DFT results

compound  space group  method  mean distance from Sc to its 7 nearest neighbours [Å]  mean distance from Mg to its 7 nearest neighbours [Å]
MgScZr6Si8  C2  PBE  2.805  2.843